First-principles data

## Ca<sub>3</sub>B<sub>2</sub>S<sub>6</sub> [C2/c], hole transport
HSE06 + spin-orbit coupling results
Seebeck coefficient at 900 K (doping 1e+18 per cm³): 728 μV/K
Seebeck coefficient at 900 K (doping 1e+19 per cm³): 530 μV/K
Seebeck coefficient at 900 K (doping 1e+20 per cm³): 331 μV/K
Seebeck coefficient at 900 K (doping 1e+21 per cm³): 134 μV/K